DFT results

Within r²SCAN, Ge$_5$Ni$_3$Sc$_2$ (Cmc2$_1$) is found to have a formation enthalpy of -0.53 eV per atom.